| Crystal | Symmetry | Theory | Formation energy [eV/atom] |
|---|---|---|---|
| Nb3CuO8 | P2_1/c | r2SCAN | -2.6 |